DFT results

scalar-relativistic ωB97M-V run on neutral O atom interacting with a neutral Ca atom in vacuum, lowest electronic state found, unrestricted calculation (remark: unlike r2SCAN's) finished: net number of unpaired spins (0.4 Å apart) = 2, net number of unpaired spins (0.45 Å apart) = 2
r²SCAN molecular dynamics run on bare m-HfO2(-111) surface, one impact of a neutral 5 eV F atom, incident along the normal, on a line that passes 0.80 Å from O 1.2 Å below the top and 1.59 Å from Hf 1.2 Å below the top, slab at 0 K (remark: not checked against measurements; one trajectory, not a mean) finished: relaxed depth of the F that stays (below the host's highest atom, negative above it) = -0.700 Å, number of the slab's bonds left broken (between the atoms that remain, after relaxing) = 0.00